| crystal | symmetry | theory | result |
|---|---|---|---|
| Mn3Sb4(N2H4)2(OH)2S8 | P-1 | r2SCAN+rVV10 | number of electrons in occupied 3p states per S atom 4.7; occupied S 3p band center relative to the valence band maximum -2.91 eV |
| Pd3Pt4Ge | I4/mmm | DFT (r2SCAN) | average volume of palladium atoms by Bader partitioning 14.1 Å3; average volume of platinum atoms by Bader partitioning 16.5 Å3; average volume of germanium atoms by Bader partitioning 11.8 Å3 |
| NiPt9Cu2 | P4/mmm | DFT (r2SCAN) | average volume of nickel atoms by Bader partitioning 9.8 Å3; average volume of platinum atoms by Bader partitioning 15.9 Å3; average volume of copper atoms by Bader partitioning 9.9 Å3 |
| FeAs2O4 | P4_2/mbc | r2SCAN+U | ΔHf -1.42 eV per atom |